Computed values

With DFT (r2SCAN), we obtain for a (0001)-oriented surface of Hf-Zr-In compound Hf$_{3}$ZrIn$_{3}$ (#176) (slab thickness = 10.0 Å) a surface energy of 1.3 J/m2. Calculations on a (101)-oriented surface of Nb-Rh-In compound NbRh$_{5}$In$_{4}$ (#123) (slab thickness = 11.9 Å) with DFT (PBEsol) yield a surface energy of 1.9 J/m2. With DFT (r2SCAN), we obtain for the (100) surface of SrMnSb2 (P4/nmm) (8.7 Å film) (remark: not the ground state; doubtful: it includes the strain energy of another functional's geometry) a surface energy of 0.8 J/m2. Calculations on a (11-20)-oriented surface of zirconium vanadium carbide ZrV$_{3}$C$_{4}$ (#166) (slab thickness = 4.5 Å) with hybrid DFT (HSE06) (remark: doubtful: it includes the strain energy of another functional's geometry) yield a surface energy of 3.2 J/m2.